- loss of one H atom from adsorbed CH₃CCH to the Rh(100) surface, leaving CH₂CCH* and H*: RPBE//rev-vdW-DF2 (remark: not checked against measurements) reaction energy E_rxn, non-interacting separate adsorbates 0.20 eV
- N₂H₄* → NH₂NH* + H* on Ir(211) at a MeCp precoverage of 1.6 nm⁻², in-plane cell area 1.82 nm²: r²SCAN+rVV10//rev-vdW-DF2 (remark: not checked against measurements) reaction energy E_rxn, non-interacting separate adsorbates -0.77 eV